DFT results

At the DD-r2SCAN level, a B atom occupying a Hf lattice site (B(Hf)) in monoclinic hafnium oxide in P21/c (spin state with total moment 1 μB for defect charge 0 and 0 μB for defect charge -1) (remark: it has rearranged away from the named sites; such values missed their lab check) shows a vertical emission energy if radiative (electron capture at charge 0) of 3.74 eV.